{"compound": "rhombohedral Y3ScO6", "space_group": "R-3, no. 148", "system": "uniaxial [11-20] strain of +1%", "method": "PBEsol", "total energy per atom referenced to zero strain [meV per atom]": 0.804, "uniaxial stress (+ tensile, − compressive) [GPa]": 1.862}
{"compound": "8H-ZnS", "system": "(11-20)-plane biaxial strain: -0.8%", "method": "Stillinger-Weber (force field)", "total energy per atom referenced to zero strain [meV per atom]": 0.776, "half-trace of the in-plane stress tensor (compression negative) [GPa]": -0.818}
{"compound": "B2AsSb", "space_group": "R3m", "system": "+2.4% biaxial strain in the (0001) plane", "method": "PET-MAD-S 1.6 (machine-learned potential)", "total energy per atom referenced to zero strain [meV per atom]": 15.80, "half-trace of the in-plane stress tensor (compression negative) [GPa]": 6.425}
{"compound": "orthorhombic ZrGeO4", "space_group": "Cmmm, no. 65", "system": "(001)-plane biaxial strain: -1.5%", "method": "GAM", "total energy per atom referenced to zero strain [meV per atom]": 5.788, "half-trace of the in-plane stress tensor (compression negative) [GPa]": -4.940}
{"compound": "alpha-GaN", "system": "(10-10)-plane biaxial strain: +2%", "method": "PET-OMat-S (machine-learned potential)", "total energy per atom referenced to zero strain [meV per atom]": 10.73, "half-trace of the in-plane stress tensor (compression negative) [GPa]": 7.020}
{"compound": "orthorhombic Ca2Pt5AuAl4", "space_group": "Cmmm, no. 65", "system": "uniaxial [001] strain of +1.5%", "method": "CHGNet 0.3.0 (machine-learned potential)", "total energy per atom referenced to zero strain [meV per atom]": 1.308, "uniaxial stress (+ tensile, − compressive) [GPa]": 1.423}
{"compound": "trigonal BiTeF", "space_group": "P3m1, no. 156", "system": "uniaxial [11-20] strain of +0.8%", "method": "r2SCAN+D3(BJ)", "total energy per atom referenced to zero strain [meV per atom]": 0.330, "uniaxial stress (+ tensile, − compressive) [GPa]": 0.533}
{"compound": "trigonal AgAlS2", "space_group": "P3m1, no. 156", "system": "(10-10)-plane biaxial strain: +0.5%", "method": "PBEsol", "total energy per atom referenced to zero strain [meV per atom]": 0.462, "half-trace of the in-plane stress tensor (compression negative) [GPa]": 0.886}
{"compound": "Zr2CS MAX phase", "space_group": "P6_3/mmc, no. 194", "system": "(10-10)-plane biaxial strain: -3%", "method": "PET-OMat-S (machine-learned potential)", "total energy per atom referenced to zero strain [meV per atom]": 31.34, "half-trace of the in-plane stress tensor (compression negative) [GPa]": -10.92}
{"compound": "Sr6AsN", "space_group": "C2/m", "system": "-1% uniaxial strain along [100]", "method": "CHGNet 0.3.0 (machine-learned potential)", "total energy per atom referenced to zero strain [meV per atom]": 0.207, "uniaxial stress (+ tensile, − compressive) [GPa]": -0.160}
{"compound": "orthorhombic Fr3CsPt2H4", "space_group": "Amm2, no. 38", "system": "(100)-plane biaxial strain: +1.5%", "method": "r2SCAN-L", "total energy per atom referenced to zero strain [meV per atom]": 0.842, "half-trace of the in-plane stress tensor (compression negative) [GPa]": 0.481}
{"compound": "rhombohedral CdGa4Bi4Te", "space_group": "R3m, no. 160", "system": "(11-20)-plane biaxial strain: -1.5%", "method": "PBEsol", "total energy per atom referenced to zero strain [meV per atom]": 3.752, "half-trace of the in-plane stress tensor (compression negative) [GPa]": -1.248}
{"compound": "2H-ScCuO2", "space_group": "P6_3/mmc, no. 194", "system": "+3.38% [0001]/[11-20] shear strain", "method": "PBEsol", "total energy per atom referenced to zero strain [meV per atom]": 0.852, "τ [GPa]": 0.640}
{"compound": "rhombohedral In2Ga3As4Sb", "space_group": "R3m, no. 160", "system": "(0001)-plane biaxial strain: +2%", "method": "SG4", "total energy per atom referenced to zero strain [meV per atom]": 7.177, "half-trace of the in-plane stress tensor (compression negative) [GPa]": 2.211}
{"compound": "zinc-blende BeO", "system": "+3% (001) biaxial strain, out-of-plane dimension fixed", "method": "PBEsol", "total energy per atom referenced to zero strain [meV per atom]": 17.41, "half-trace of the in-plane stress tensor (compression negative) [GPa]": 13.21}
{"compound": "monoclinic SrTa2S5O", "space_group": "Cm, no. 8", "system": "uniaxial [001] strain of +2%", "method": "SevenNet-l3i5 (machine-learned potential)", "total energy per atom referenced to zero strain [meV per atom]": 0.902, "uniaxial stress (+ tensile, − compressive) [GPa]": 0.637}
{"compound": "hexagonal Cu3Sn", "space_group": "P6_3/mmc, no. 194", "system": "(0001)-plane biaxial strain: +2%", "method": "HSE06", "remark": "doubtful", "total energy per atom referenced to zero strain [meV per atom]": 6.668}
{"compound": "tetragonal CuIn2AsSe2", "space_group": "I-4m2, no. 119", "system": "(001)-plane biaxial strain: +1.5%", "method": "BEEF-vdW", "total energy per atom referenced to zero strain [meV per atom]": 2.093, "half-trace of the in-plane stress tensor (compression negative) [GPa]": 0.817}
{"compound": "trigonal In4P2AsSb", "space_group": "P3m1, no. 156", "system": "-3% (0001) biaxial strain, out-of-plane dimension fixed", "method": "LDA", "total energy per atom referenced to zero strain [meV per atom]": 23.84, "half-trace of the in-plane stress tensor (compression negative) [GPa]": -4.889}
{"compound": "spinel CdIn2O4", "space_group": "Fd-3m, no. 227", "system": "under uniaxial strain of +1% in the [001] direction, other dimensions fixed", "method": "r2SCAN", "total energy per atom referenced to zero strain [meV per atom]": 0.812, "uniaxial stress (+ tensile, − compressive) [GPa]": 1.866}
{"compound": "post-perovskite CaSnO3", "system": "uniaxial [100] strain of -1%", "method": "r2SCAN+D3(BJ)-ATM", "total energy per atom referenced to zero strain [meV per atom]": 1.342, "uniaxial stress (+ tensile, − compressive) [GPa]": -3.577}
{"compound": "tetragonal ordered Ga0.25Al0.75N", "space_group": "P-4m2, no. 115", "system": "(001)-plane biaxial strain: -1.2%", "method": "PET-OMAD-S+D3(BJ) (machine-learned potential)", "total energy per atom referenced to zero strain [meV per atom]": 2.618, "half-trace of the in-plane stress tensor (compression negative) [GPa]": -3.377}
{"compound": "trigonal Ba3HfZrTiO9", "space_group": "P3m1, no. 156", "system": "(0001)-plane biaxial strain: +2%", "method": "vdW-DF2", "total energy per atom referenced to zero strain [meV per atom]": 10.59, "half-trace of the in-plane stress tensor (compression negative) [GPa]": 5.756}
{"compound": "rhombohedral GeC", "space_group": "R-3m, no. 166", "system": "(0001)-plane biaxial strain: -1%", "method": "SCAN+rVV10", "total energy per atom referenced to zero strain [meV per atom]": 3.637, "half-trace of the in-plane stress tensor (compression negative) [GPa]": -5.040}